r²SCAN+rVV10 predicts that Ir(111) surface alloy with 25 at.% Au in the outermost layer (remark: the added element's arrangement is assumed) has a d-band centre of top-layer Au relative to the Fermi level of -4.14 eV and a d-band centre of top-layer Ir relative to the Fermi level of -2.20 eV.

r²SCAN+rVV10 gives Au(111) under 1.5% of biaxial tension a d-band centre of top-layer Au relative to the Fermi level of -3.66 eV.